DFT results

HSE06 (partly with r2SCAN force constants) + T-matrix and Boltzmann transport run on rhombohedral ZnInGaO4 (R3m, #160), phosphorus dopant on a gallium site, ordered model, charge +2, no free-carrier scattering, averaged over directions (remark: the same calculation in r2SCAN missed its lab check on dopants that give free carriers; the defect's scattering is probably a little low; the real, disordered material conducts heat much less well) finished: κ_lat(300 K) at a defect concentration of 1×10¹⁷ cm⁻³ = 25.4 W/mK, 300 K lattice thermal conductivity at a defect density of 1E18 cm-3 = 25.3 W/mK, κph (T = 300 K, n_def = 1 × 10¹⁹ cm⁻³) = 24.8 W/mK, lattice thermal conductivity (LTC) with 1 × 10^20 defects/cm^3 at T = 300 K = 21.3 W/mK, lattice part of the thermal conductivity at 300 K with 1 × 10²¹ defects per cm³ = 12.7 W/mK
ωB97M-V//ωB97X-D3(BJ) run on electron-impact ion-pair formation of Mn⁺ and S⁻ from gas-phase MnS (remark: not checked against measurements) finished: thermochemical threshold at 0 K = 8.15 eV
PBEsol ΔSCF on r2SCAN+rVV10 geometries run on Mo(110) (clean surface), C atom (in CH3Al; bonded to 3 H and Al) of the adsorbed product of the step AlMe2* → AlMe* + Me* (earlier: AlMe3 monomer dissociates at its bond to Me), coverage 0.89 per nm² (remark: not checked against measurements; the product may have lower forms; a charge-transfer final state, so the main line may lie higher) finished: ΔEB(C 1s) relative to C bound to 3 H and Al in gaseous Me3Al, after adding the work function Φ of the adsorbate-free surface = -1.15 eV
PBEsol ΔSCF on r2SCAN+rVV10 geometries run on hydroxylated α-Al2O3(0001), with 5.1 terminal OH and 5.1 bridging OH per nm², surface O atom (bonded to H and 3 Al; 2.2 Å below the surface's top heavy atom; one of 7 alike) finished: O 1s binding energy (referenced to the vacuum level, calibrated to one measured line) = 538.93 eV, O 1s BE shift from the substrate signal = 2.42 eV
PBEsol on HSE06 geometries run on SiO2/Si3N4 (model 2), N dangling bond (backed by two Si) (charge -1; 5.1 Å into the amorphous Si3N4 from the interface; nearest its centre are N at 0.0 Å, Si at 1.6 Å and Si at 1.6 Å) in a stack (remark: atoms' shifts narrowly missed their lab check; one small model of the interface) finished: initial-state N 1s core-electron binding energy shift (ΔCEBE) induced by the defect on one atom lying 2.8 Å from its centre, the lower in value of 2 classes at that radius = -0.82 eV, initial-state N 1s core-level shift (CLS) in binding energy due to the defect for a single atom at 2.8 Å from its centre (higher in value of 2 inequivalent sites there) = -0.68 eV, initial-state N 1s core-electron binding energy shift (ΔCEBE) induced by the defect on one atom lying 2.9 Å from its centre, the lower in value of 2 classes at that radius = -0.74 eV, initial-state N 1s core-level shift (CLS) in binding energy due to the defect for a single atom at 2.9 Å from its centre (higher in value of 2 inequivalent sites there) = -0.59 eV, initial-state Si 2p XPS shift produced by the defect at a single atomic site 3.2 Å from its center = -0.62 eV, initial-state N 1s XPS shift produced by the defect at a single atomic site 3.5 Å from its center = -0.57 eV
rev-vdW-DF2 run on Co(CO)3(NO) adsorbed on the clean Cu(111) surface, coverage 1.14 per nm², intact (remark: the same calculation in r2SCAN+rVV10 missed its lab check) finished: energy of adsorption, negative when adsorption is favorable = -0.60 eV
r2SCAN+rVV10 run on Si0.5Ge0.5(100)-(2×1) with the dangling bond of each dimer atom saturated by one H, reaction Si-H* + SiH2Cl2 → Si-Cl* + SiH3Cl, 1.22 nm² cell (remark: one random arrangement of the alloy) finished: Si–Cl separation at the saddle point for the bond that forms = 2.66 Å, Si–H separation at the saddle point for the bond that forms = 1.59 Å, dTS(Si–H) of the bond cleaved in the reaction = 1.68 Å, TS imaginary frequency (lower bound) = 127 cm^-1
LDA + Kubo-Greenwood on PBEsol geometries run on trigonal Ta2N (P-3m1, #164), randomly distributed N vacancies, 3.0 per 100 lattice sites, or 9% of the N sites, atoms at rest, averaged over directions (remark: not checked against measurements; over 15% unsure, as the sampled cells differ) finished: residual electrical resistivity = 49.8 μΩ cm, specific residual resistivity of the defects ρ0/c = 16 μΩ cm per % of sites
rev-vdW-DF2 run on H2O on Ni/Si-terminated NiSi(111) (remark: this method missed its lab check) finished: Ead (negative = bound) = -0.60 eV
RPBE ΔSCF on r2SCAN+rVV10 geometries run on Ru(0001), with a quarter layer of O in hcp hollows (2×2), In atom (bonded to 3 C, and to 3 Ru of the surface) of intact adsorbed InMe3, coverage 0.99 per nm² (remark: not checked against measurements; at best metastable, as a reacted form is lower) finished: core-level In 3d5/2 binding-energy shift (relative to In bonded to 3 C in gaseous InMe3, after adding the adsorbate-free surface's work function) = -2.31 eV
ωB97M(2)//PBE0-D3(BJ) run on the gas-phase reaction BH2OH → BH2O + H (remark: not checked against measurements) finished: 298 K enthalpy of reaction = 420.1 kJ/mol
CCSD(T)//ωB97X-D3(BJ) run on the gas-phase dissociative electron attachment e⁻ + RuBr(CO)3 → Ru(CO)3⁻ + Br (remark: not checked against measurements) finished: thermochemical threshold at 0 K = 1.16 eV
CCSD(T)//ωB97X-D3(BJ) run on gas-phase electron-impact dissociative ionization SnFBr + e⁻ → Br⁺ + SnF + 2e⁻ (remark: not checked against measurements) finished: thermochemical threshold at 0 K = 15.12 eV
scalar-relativistic r2SCAN run on Se + Sr system (two neutral atoms in free space), lowest electronic state found, relative to the separate atoms (remark: not checked against measurements) finished: pair potential V(r) at r = 0.3 Å = 8259.3 eV, pair potential V(r) at r = 0.35 Å = 5585.7 eV, pair potential V(r) at r = 0.4 Å = 3870.6 eV, pair potential V(r) at r = 0.45 Å = 2771.1 eV, pair potential V(r) at r = 0.5 Å = 2057.1 eV, pair potential V(r) at r = 0.6 Å = 1126.0 eV
RPBE//r2SCAN+rVV10 run on Ge(001)-(2×1):H, reaction SiCl2(g) + H* → SiHCl2* (insertion in a surface bond) at a surface Sn atom next to Ge, 2.56 nm² cell (remark: not checked against measurements) finished: energy barrier measured from the adsorbed state = 0.35 eV, apparent activation energy (TS relative to the separated reactants) = 0.37 eV, activation energy for the back reaction = 1.72 eV
rev-vdW-DF2//r2SCAN+rVV10 run on chlorinated monoclinic HfO2(-111), with 9.2 Cl per nm², reaction Hf(py)2* + 4 Cl* → Hf vacancy + HfCl4(py)2(g) (py = pyridine) at a top Hf atom (originally bonded to 4 O and 3 Cl), 1.31 nm² cell (remark: not checked against measurements; a state may be metastable; crowded by its periodic images; includes the strain of a crowded layer; may include a rearrangement of the surface) finished: desorption energy of the volatile etch product = 1.55 eV
r²SCAN run on amorphous In-Ga-Zn-O (In:Ga:Zn = 4:2:3), O atom (bonded to 2 In, 1 Ga and 1 Zn; 3.98 Å from the defect) at interstitial H (charge -1; as H on metal; nearest metals In at 1.9 Å, In at 2.1 Å, In at 3.0 Å, Zn at 3.3 Å and Ga at 3.6 Å) (remark: such values missed their lab check; a learned potential made the glass; usually not the lowest form at this charge) finished: NQCC C_Q for ¹⁷O = -2.66 MHz, η (EFG) = 0.81
r2SCAN ΔSCF on r2SCAN+rVV10 geometries run on α-cristobalite SiO2(101) with 4.9 single silanols per nm², Sn atom (in C4H13N2OSn; bonded to O and 2 N, and to O of the surface) of the adsorbed product of the step O-Sn(NMe2)3* + H2O → O-Sn(NMe2)2(OH)* + HNMe2 (earlier: Sn(NMe2)4 binds at O-H and loses NMe2 as HNMe2), coverage 0.61 per nm² (remark: not checked against measurements; the product may have lower forms) finished: core-level Sn 3d5/2 binding-energy shift (relative to Sn bonded to 4 N in gaseous Sn(NMe2)4) = 1.33 eV, initial-state part of the Sn 3d5/2 shift (relative to Sn bonded to 4 N in gaseous Sn(NMe2)4) = 1.63 eV, final-state (screening) part of the Sn 3d5/2 shift (relative to Sn bonded to 4 N in gaseous Sn(NMe2)4) = -0.30 eV
HSE run on wz-ZnO:Mg (25 at.% of cations) with Mg in unbroken [0001] columns, stress-free, Zn36Mg12O48 cell (remark: the same calculation in r2SCAN+rVV10 missed its lab check) finished: εxx^∞ (x ⊥ c) = 3.42, εzz^∞ (z ∥ c) = 3.48
scalar-relativistic r2SCAN run on an isolated pair of neutral Mg and Pb atoms, lowest electronic state found, the interaction energy over the bare nuclei's repulsion (remark: not checked against measurements; lacks spin-orbit coupling, which matters here) finished: screening function at r = 1.6 Å = 0.00137, screening function at r = 1.8 Å = 0.000698, screening function at r = 2 Å = 0.000287, screening function at r = 2.2 Å = 3.92e-05, screening function at r = 2.4 Å = -0.000103, screening function at r = 2.6 Å = -0.000176
r2SCAN+rVV10 run on oxygen-deficient Mg-doped rutile TiO2 (1 Ti-site Mg and 1 O vacancy in 8 f.u.), lowest arrangement found, (110) film at -2% biaxial strain, space group Cm (remark: not checked against measurements; for one orientation of the dopants) finished: elastic strain energy relative to the stress-free state = 40.4 meV per formula unit, average in-plane normal stress (positive in tension) = -10.6 GPa
DLPNO-CCSD(T)/CBS//B3LYP-D4 plus ωB97M-V/SMD solvation with no outer waters and a literature proton hydration energy run on dissociation of [WO2Cl2(OH)(H2O)]⁻ into [WO2Cl2(OH)2]²⁻ and H⁺ in water (remark: the same calculation in ωB97M-V/SMD missed its lab check; the method's mean absolute error on like measurements is 4.4 log units) finished: pKa value at 25 °C = 6.9
PBE0-D3(BJ)//ωB97X-D3(BJ) run on loss of O⁻ from WO2H2 on gas-phase electron attachment to leave neutral W(O)H2 (remark: not checked against measurements) finished: thermochemical threshold at 0 K = 5.93 eV
TASK on r2SCAN geometries run on boron-doped Si3Ge (P-4m2) with [B_Ge] = 1.5×10²¹ cm⁻³ (12.5% of that sublattice), ordered alloy, periodic array of neutral dopants, at the undoped r2SCAN lattice, no spin-orbit coupling (remark: not checked against measurements) finished: energy shift on doping of the lowest component of the split conduction band minimum = 0.140 eV, fraction of conduction-band-edge spectral weight in the lowest of the split levels = 85 %, dopant-induced shift of the second-lowest CBM sublevel = 0.503 eV, spectral weight of the second-lowest level of the split conduction band edge = 13 %